Simulation summary

Formula; Space group; Method; Result
C8H9CoNO6; P-1; r2SCAN+rVV10; "C11 60.1 GPa; C12 21.0 GPa; C13 29.1 GPa; C22 26.0 GPa; C23 28.3 GPa; C33 81.3 GPa"
MgPt5Bi; P4/mmm; r²SCAN; "absolute value of the nuclear quadrupole coupling constant of bismuth 105 MHz; max. NQR freq. (Bi) 17.5 MHz"